DFT results

1. α-Al2O3(0001) (hydroxylated, bridging OH: 15.3 nm⁻²), band of the O-H stretch of weakly hydrogen-bonded OH bonded to two Al (3 modes per cell) at the reacting site after the step O-H* + HfCl4 → O-HfCl3* + HCl, supercell cross-section 1.4 nm²: rev-vdW-DF2 (remark: the product may have lower forms) average length of the bonds undergoing the stretching vibration 0.976 Å
2. reaction Rh(acac)3(g) + 9 NH3(g) → Rh(s) + 9 HCN(g) + 6 CO(g) + 39/2 H2(g), acac: acetylacetonate: optB88-vdW//rev-vdW-DF2 (remark: this method missed its lab check, putting depositions too far uphill) reaction energy (electronic) 27.53 eV, ΔG at 200 °C with each gas at 1 bar 6.45 eV, ΔG at 300 °C with each gas at 1 bar 3.08 eV, ΔG at 400 °C with each gas at 1 bar -0.34 eV